DFT results

GdPd$_{2}$Al$_{3}$ (P6/mmm)
functional: r2SCAN
formation enthalpy: -0.88 eV per atom

Hf$_{2}$TiNi$_{4}$Si$_{4}$ (Immm)
functional: r2SCAN
3p orbital population per Si atom (occupied states): 3.1
centroid of the occupied Si 3p PDOS (E$_{F}$ = 0): -4.03 eV

Sr$_{3}$Au$_{4}$In$_{2}$Ga$_{2}$ (P$\bar{3}$m1)
functional: r2SCAN
unscreened free-electron (Drude) plasma energy: 4.73 eV
lowest of the three principal unscreened plasma energies: 3.89 eV
first (lowest) plasmon energy: 10.35 eV
plasmonic figure of merit −ε′/ε″ at 633 nm: 0.61
α$_{s}$ (opaque sample): 37 %
visible light transmission (VLT) through a 10 nm film: 34 %

FePd$_{6}$Ag (P4/mmm)
functional: r2SCAN
worst-axis ρ$_{0λ}$: 10.5 ×10⁻¹⁶ Ω m²
transport spin polarization P$_{t}$: 36 %

K2LaPuO4 (P2/m)
functional: r2SCAN
Pu-site μ$_{spin}$ magnitude (incl. SOC): 4.20 Bohr magnetons

La3ZnAlS7 (P63)
functional: r2SCAN
formation enthalpy: -2.02 eV per atom

KNa$_{2}$ZrF$_{8}$ (P2/m)
functional: r2SCAN
energy above the convex hull: 60 meV atom⁻¹
atomization energy per atom: 4.52 eV per atom
crystal density: 2.93 g/cm³

CsTlW$_{2}$O$_{8}$ (P$\bar{3}$m1)
functional: r2SCAN
avg. Bader charge (Cs): 0.92 e
avg. Bader charge (Tl): 1.90 e
avg. Bader charge (W): 2.95 e
avg. Bader charge (O): -1.09 e

BaCa$_{3}$(CO$_{3}$)$_{4}$ (R32)
functional: r2SCAN
m$_{h}$* (ab plane): 4.5 mₑ
effective mass of holes in the c direction: 8.7 mₑ

RbLiZnBr$_{4}$ (P2$_{1}$/m)
functional: r2SCAN+rVV10
first-neighbor distance r(Zn–Br): 2.37 Å
first-neighbor distance r(Li–Br): 2.51 Å
first-neighbor distance r(Rb–Br): 3.38 Å

Mg4PdZn2 (R-3m)
functional: r2SCAN
4d orbital population per Pd atom (occupied states): 9.7
centroid of the occupied Pd 4d PDOS (E$_{F}$ = 0): -3.43 eV
3d orbital population per Zn atom (occupied states): 10
centroid of the occupied Zn 3d PDOS (E$_{F}$ = 0): -7.73 eV

Ga$_{4}$Al$_{2}$Sn (P$\bar{1}$)
functional: r2SCAN
absorption cross section per unit volume of a small sphere in water from 400 to 700 nm: 3.1 μm²/μm³
absorption cross section per unit volume of a small sphere in water from 700 to 1350 nm: 0.94 μm²/μm³

LaYRu (P2$_{1}$/c)
functional: r2SCAN
5d orbital population per La atom (occupied states): 2.2
centroid of the occupied La 5d PDOS (E$_{F}$ = 0): -1.93 eV
4f orbital population per La atom (occupied states): 0.2
centroid of the occupied La 4f PDOS (E$_{F}$ = 0): -1.71 eV
4d orbital population per Y atom (occupied states): 1.8
centroid of the occupied Y 4d PDOS (E$_{F}$ = 0): -1.69 eV

ScTiSi$_{2}$ (Amm2)
functional: r2SCAN
scandium 3d density of states at the Fermi energy per eV per scandium atom: 0.51
titanium 3d density of states at the Fermi energy per eV per titanium atom: 0.97
silicon 3p density of states at the Fermi energy per eV per silicon atom: 0.065

LaCu$_{7}$O$_{12}$ (Im$\bar{3}$)
functional: r2SCAN
magnetic moment per atom: 0.00 μB per atom

Sr$_{2}$MnAlTe$_{5}$ (Cmc2$_{1}$)
functional: r2SCAN+rVV10
remark: metallic, and in good metals electrons carry most of the heat
B/G: 1.91
longitudinal wave velocity: 2.90 km/s
transverse elastic wave velocity v$_{t}$: 1.61 km/s
v$_{m}$: 1.79 km/s
Debye temperature θ$_{D}$: 168 K
theoretical minimum κ$_{L}$: 0.34 W m⁻¹ K⁻¹

Cu3MoTe4 (P-43m)
functional: r2SCAN+rVV10
logarithmic volume derivative of the magnetic moment: 0.53
bulk modulus (K): 30.2 GPa

Y3Al2Si4 (C2/m)
functional: r2SCAN
smallest silicon–silicon separation d$_{min}$: 2.36 Å
first-neighbor distance r(Al–Si): 2.39 Å
first-neighbor distance r(Y–Si): 3.02 Å

KScIn2Br6 (R-3)
functional: r2SCAN+rVV10
formation enthalpy: -1.45 eV per atom

Hf$_{2}$PdZn$_{3}$ (Fmmm)
functional: r2SCAN
hyperbolic window width: 0.00 eV
avg. Im ε$_{inter}$ for λ from 800 to 2500 nm: 26

C$_{16}$H$_{11}$N$_{4}$O$_{3}$Re (P$\bar{1}$)
functional: HSE06
calculated smallest direct band-gap energy E$_{g}$,dir: 2.67 eV
calculated band gap with SOC: 2.66 eV
calculated direct band gap with SOC: 2.66 eV

KBaAmO$_{4}$ (I4mm)
functional: r2SCAN
3p orbital population per K atom (occupied states): 5.9
potassium 3p band centre (filled states only, valence band top at zero): -12.81 eV
5p orbital population per Ba atom (occupied states): 5.9
barium 5p band centre (filled states only, valence band top at zero): -11.62 eV
6d orbital population per Am atom (occupied states): 1.6
americium 6d band centre (filled states only, valence band top at zero): -3.32 eV

Na$_{2}$CeYS$_{4}$ (P2/m)
functional: r2SCAN
electron mass in a direction 7° away from the perpendicular to the b–c plane: 0.81 mₑ
m$_{e}$*[010]: 0.89 mₑ
m$_{e}$* at 7° from c: 0.94 mₑ

AgCuZnSiTe$_{4}$ (I$\bar{4}$)
functional: r2SCAN+rVV10
m$_{h}$* (ab plane): 0.43 mₑ
effective mass of holes in the c direction: 0.44 mₑ